HSE06 gives the Si self-interstitial (Si(i)) in elemental silicon (charge -1, spin 1/2, about C2v symmetry, nucleus: Si with 4 Si at 2.35 to 2.37 Å, 2.95 Å from the atom with the most spin, mean of 4 alike) (remark: probably depends on the cell's size; sensitive to the k-mesh) a net spin within the atom's Voronoi cell of 0.031 electrons, a s-orbital spin population in the atom's PAW sphere of 0.010 electrons, a PAW-sphere p spin population of the atom of 0.007 electrons and a d-projected spin magnetization within the atom's PAW sphere of 0.001 electrons.